First-principles data

MS-B86bl run on CGaTa2 MAX phase (P63/mmc, hexagonal), S substitutional on C, 1 in 8 (remark: doubtful: it includes the strain energy of another functional's geometry) finished: substitution energy = 2.78 eV
r2SCAN run on ordered Ag3Ga0.5Al0.5 (P4/mmm, tetragonal), Mg substitutional on Ag (next to 8 Ag and 4 Ga), 1 in 24 (remark: doubtful) finished: substitution energy = -0.45 eV
r2SCAN run on NaSe2 (I-42d, tetragonal), Mg substitutional on Na (site 1 of 2), 1 in 16 (remark: doubtful) finished: substitution energy = 0.35 eV
MS0 run on BiF6Ni (R-3, rhombohedral), Mn substitutional on Ni, 1 in 4 (remark: doubtful: it includes the strain energy of another functional's geometry) finished: substitution energy = -4.07 eV
HSE06 run on Ti5Sn3 (P63/mcm), Au substituting for Sn, 1 in 12 finished: substitution energy = 0.48 eV
LDA run on Bi2O4Sr (C2/m, monoclinic), H substitutional on O (site 3 of 4), 1 in 16 (remark: doubtful: it includes the strain energy of another functional's geometry) finished: substitution energy = 4.20 eV
PET-MAD-S 1.6 (machine-learned potential) run on Cd3HgS4 (P-43m), Zn substituting for Hg, 1 in 4 finished: substitution energy = -1.54 eV
r²SCAN+rVV10 run on orthorhombic InO4V, Ir substitutional on In, 1 in 6 finished: substitution energy = 3.24 eV
HSE06 run on Ga3Al2P3Sb2 (R3m), S substituting for Sb (next to 4 Ga), 1 in 8 (remark: doubtful: it includes the strain energy of another functional's geometry) finished: substitution energy = -0.13 eV
HSE06 run on Ba5LiNb4O15 (R-3m, rhombohedral), S substitutional on O (site 1 of 3), 1 in 15 finished: substitution energy = 3.54 eV
PBEsol run on CrWN2 (Cm), Fe substituting for Cr, 1 in 8 finished: substitution energy = 0.77 eV
r2SCAN run on CaGeMg (P4/nmm, tetragonal), Sb substitutional on Ge, 1 in 8 finished: substitution energy = -0.18 eV
r2SCAN run on Be2Hf (P6/mmm, hexagonal), As substitutional on Be, 1 in 24 finished: substitution energy = -2.32 eV
HSE06 run on PtIn2 (Fm-3m), Ta substituting for Pt, 1 in 8 finished: substitution energy = 4.46 eV
HSE06 run on wolframite-type O4ScTa, Ni substitutional on Ta, 1 in 4 (remark: doubtful: the cell isn't fully relaxed) finished: substitution energy = 11.31 eV
r²SCAN+rVV10 run on CaO3Sn (R-3, rhombohedral), Fe substitutional on Sn, 1 in 8 finished: substitution energy = 2.33 eV
WC run on Al3Cu3NbTa (P4mm, tetragonal), Co substitutional on Cu (next to 2 Al, 6 Cu, 2 Nb and 2 Ta), 1 in 12 (remark: doubtful: it includes the strain energy of another functional's geometry) finished: substitution energy = -0.29 eV
PBEsol run on Al4CO4 (Cmc21), Cl substituting for C, 1 in 4 finished: substitution energy = 2.70 eV
r2SCAN run on ordered In0.625Al0.375As (R3m, rhombohedral), N substitutional on As (site 3 of 8), 1 in 24 finished: substitution energy = 1.39 eV
SCAN run on CCaNNi (P4/nmm, tetragonal), O substitutional on N, 1 in 8 (remark: doubtful: it includes the strain energy of another functional's geometry) finished: substitution energy = -2.07 eV
r²SCAN+D3(BJ) run on BiClO3Se (P212121, orthorhombic), Sb substitutional on Se, 1 in 4 (remark: doubtful: it includes the strain energy of another functional's geometry) finished: substitution energy = -0.08 eV
PBEsol run on Ag3Te (Pm-3m, cubic), Au substitutional on Ag, 1 in 24 finished: substitution energy = 0.08 eV
PBEsol run on Ni4GeSi (P4mm), Fe substituting for Ni (12-fold site), 1 in 16 finished: substitution energy = 0.78 eV
PBEsol run on AlCuPt2 (Pmmm, orthorhombic), Zn substitutional on Cu, 1 in 8 (remark: doubtful) finished: substitution energy = -0.56 eV
optB86b-vdW run on Pt2ZnGa2 (P-3m1), Ag substituting for Zn, 1 in 6 (remark: doubtful: it includes the strain energy of another functional's geometry) finished: substitution energy = 0.96 eV
PBEsol run on zinc-blende GaP (F-43m), Ru substituting for Ga, 1 in 27 (remark: doubtful) finished: substitution energy = 1.52 eV
r2SCAN run on monoclinic Y2O3 (C2/m), Cd substituting for Y (site 1 of 3), 1 in 18 finished: substitution energy = 8.43 eV
HSE06 run on O2SrZn (Pna21, orthorhombic), N substitutional on O (site 1 of 2), 1 in 16 (remark: doubtful: it includes the strain energy of another functional's geometry) finished: substitution energy = 5.32 eV
PET-OMat-S (machine-learned potential) run on Mn7N2Pd (P4/mmm, tetragonal), Cl substitutional on N, 1 in 8 finished: substitution energy = 4.39 eV
MACE-MPA-0+D3(BJ) (machine-learned potential) run on BaO3Zr (I4/mcm, tetragonal), Mg substitutional on Zr, 1 in 8 finished: substitution energy = 6.09 eV
PET-OMAD-S (machine-learned potential) run on AlLaNi (P21/c, monoclinic), Zn substitutional on Al, 1 in 8 finished: substitution energy = 0.46 eV
r2SCAN run on AgInMg2S4 (I-42m, tetragonal), Bi substitutional on Mg, 1 in 10 finished: substitution energy = 4.68 eV